Computed values

| Compound | Case | Theory | Remark | Result |
|---|---|---|---|---|
| elementary step NH2NH* → NH2* + NH* on the Mo/N termination of β-Mo2N(001) | - | harmonic transition-state theory on optB88-vdW//rev-vdW-DF2 | the same calculation in rev-vdW-DF2 missed its lab check on barriers | 200 °C forward rate constant, log10(k/s⁻¹) 8.6; 300 °C forward rate constant, log10(k/s⁻¹) 9.4; 400 °C forward rate constant, log10(k/s⁻¹) 10.1; lg(k_rev/s⁻¹) at 300 °C, site-normalised, unit coverages -8.0 |
| the reaction SiHN(C(CH3)(NCH(CH3)2))(CH(CH3)2)* → iPr-amd* + SiH* on Co(0001) | iPr-amd: N,N'-diisopropylacetamidinate | harmonic transition-state theory on r2SCAN+rVV10//rev-vdW-DF2 | the same calculation in rev-vdW-DF2 missed its lab check on barriers; its magnetic state may differ from rev-vdW-DF2's | 200 °C forward rate constant, log10(k/s⁻¹) 9.3; 300 °C forward rate constant, log10(k/s⁻¹) 9.8; 400 °C forward rate constant, log10(k/s⁻¹) 10.2; lg(k_rev/s⁻¹) at 300 °C, site-normalised, unit coverages 8.7 |
| *CH3CCCCH3 → *CH3CCCCH2 + *H over Mo(110) | - | harmonic transition-state theory on rev-vdW-DF2 | this method missed its lab check on barriers | 200 °C forward rate constant, log10(k/s⁻¹) 7.8; 300 °C forward rate constant, log10(k/s⁻¹) 8.7; 400 °C forward rate constant, log10(k/s⁻¹) 9.3; lg(k_rev/s⁻¹) at 300 °C, site-normalised, unit coverages 6.9 |
| ALD surface step NH3* + O* → NH2* + OH* on Rh(111) with 9.9 nm⁻² of preadsorbed O | slab area 1.01 × 10⁻¹⁴ cm² per cell | harmonic transition-state theory on r2SCAN+rVV10//rev-vdW-DF2 | the same calculation in rev-vdW-DF2 missed its lab check on clean surfaces' barriers; the layer rearranges into a higher form than its reference, and a lower one may exist; the search may have missed a lower arrangement of the layer; the slab's lower magnetic state isn't used | log10 of the forward rate constant in s⁻¹ at 200 °C, per site at unit coverages -0.4; log10 of the forward rate constant in s⁻¹ at 300 °C, per site at unit coverages 2.0; log10 of the forward rate constant in s⁻¹ at 400 °C, per site at unit coverages 3.7; lg(k_rev/s⁻¹) at 300 °C, site-normalised, unit coverages 6.5 |
| *CH3CH2CHCH2 → *CH3CHCHCH2 + *H over Ru(0001) | - | harmonic transition-state theory on optB88-vdW//rev-vdW-DF2 | the same calculation in rev-vdW-DF2 missed its lab check on barriers | 200 °C forward rate constant, log10(k/s⁻¹) 9.7; 300 °C forward rate constant, log10(k/s⁻¹) 10.3; 400 °C forward rate constant, log10(k/s⁻¹) 10.8; lg(k_rev/s⁻¹) at 300 °C, site-normalised, unit coverages 6.3; log10 of the reactive sticking coefficient at 300 °C 0.0 |
| surface reaction MoF5_ads + Si_ads → MoF4_ads + SiF_ads on Si-terminated tetragonal MoSi2(112) | - | harmonic transition-state theory on optB88-vdW//rev-vdW-DF2 | the same calculation in rev-vdW-DF2 missed its lab check on barriers; further bonds break past the saddle | log10 of the forward rate constant in s⁻¹ at 200 °C, per site at unit coverages 7.3; log10 of the forward rate constant in s⁻¹ at 300 °C, per site at unit coverages 8.3; log10 of the forward rate constant in s⁻¹ at 400 °C, per site at unit coverages 9.1 |
| dissociation of adsorbed CH3CHCHC into adsorbed CH2CHCHC and H on the Al/Ni-terminated NiAl(110) surface | - | harmonic transition-state theory on r2SCAN+rVV10//rev-vdW-DF2 | the same calculation in rev-vdW-DF2 missed its lab check on barriers | 200 °C forward rate constant, log10(k/s⁻¹) 4.1; 300 °C forward rate constant, log10(k/s⁻¹) 5.6; 400 °C forward rate constant, log10(k/s⁻¹) 6.7; lg(k_rev/s⁻¹) at 300 °C, site-normalised, unit coverages 7.2 |
| the reaction Al(CH3CH(CH3)O)(CH3)* → Al(CH3CH(CH3)O)* + CH3* on Al-terminated γ-TiAl(110) | - | harmonic transition-state theory on r2SCAN+rVV10//rev-vdW-DF2 | the same calculation in rev-vdW-DF2 missed its lab check on barriers; the slab's lower magnetic state isn't used | 200 °C forward rate constant, log10(k/s⁻¹) 2.7; 300 °C forward rate constant, log10(k/s⁻¹) 4.4; 400 °C forward rate constant, log10(k/s⁻¹) 5.7; lg(k_rev/s⁻¹) at 300 °C, site-normalised, unit coverages 11.7 |
| breakdown of Ir(PF3)2 already adsorbed on iridium (111) into Ir(PF3)* and PF3* | - | harmonic transition-state theory on RPBE//rev-vdW-DF2 | the saddle has no imaginary mode on a rigid slab | 200 °C forward rate constant, log10(k/s⁻¹) 5.6; 300 °C forward rate constant, log10(k/s⁻¹) 6.8; 400 °C forward rate constant, log10(k/s⁻¹) 7.6; lg(k_rev/s⁻¹) at 300 °C, site-normalised, unit coverages 7.2 |
| the reaction SiBrI2* → SiI2* + Br* on Si-terminated TiSi(210) (axes b < c < a) | - | harmonic transition-state theory on RPBE//rev-vdW-DF2 | no saddle was found on the path | 200 °C forward rate constant, log10(k/s⁻¹) 12.5; 300 °C forward rate constant, log10(k/s⁻¹) 12.6; 400 °C forward rate constant, log10(k/s⁻¹) 12.7 |
| dissociation of adsorbed W(CH3C(CH2)(CH3)N) into W* and CH3C(CH2)(CH3)N* on W(110) | - | harmonic transition-state theory on rev-vdW-DF2 | this method missed its lab check on barriers; the saddle is mainly another motion than the bond's breaking | 200 °C forward rate constant, log10(k/s⁻¹) 11.0; 300 °C forward rate constant, log10(k/s⁻¹) 11.3; 400 °C forward rate constant, log10(k/s⁻¹) 11.5; lg(k_rev/s⁻¹) at 300 °C, site-normalised, unit coverages 9.0 |
| Al(acac)Cl* + Cl* formation from Al(acac)Cl2* at the Al/Co-terminated (110) facet of CoAl | acac: acetylacetonate | harmonic transition-state theory on r2SCAN+rVV10//rev-vdW-DF2 | the same calculation in rev-vdW-DF2 missed its lab check on barriers; the saddle has no imaginary mode on a rigid slab; the slab's lower magnetic state isn't used | 200 °C forward rate constant, log10(k/s⁻¹) 7.7; 300 °C forward rate constant, log10(k/s⁻¹) 8.5; 400 °C forward rate constant, log10(k/s⁻¹) 9.0; log10 of the reactive sticking coefficient at 300 °C 0.0 |
| conversion of adsorbed TiI4 and adsorbed SiI3 into adsorbed TiI3 and adsorbed SiI4 on Si-terminated C54-TiSi2(111) | - | harmonic transition-state theory on RPBE//rev-vdW-DF2 | close to its periodic image, so may depend on the cell's size | log10 of the forward rate constant in s⁻¹ at 200 °C, per site at unit coverages 3.2; log10 of the forward rate constant in s⁻¹ at 300 °C, per site at unit coverages 4.8; log10 of the forward rate constant in s⁻¹ at 400 °C, per site at unit coverages 6.0; lg(k_rev/s⁻¹) at 300 °C, site-normalised, unit coverages 8.3 |
| reaction Ti(CH3CH(CH3)O)N* → TiN* + CH3CH(CH3)O* on N/Ti-terminated TiN(100) | - | harmonic transition-state theory on RPBE//rev-vdW-DF2 | - | 200 °C forward rate constant, log10(k/s⁻¹) -4.5; 300 °C forward rate constant, log10(k/s⁻¹) -1.5; 400 °C forward rate constant, log10(k/s⁻¹) 0.6; lg(k_rev/s⁻¹) at 300 °C, site-normalised, unit coverages 7.2 |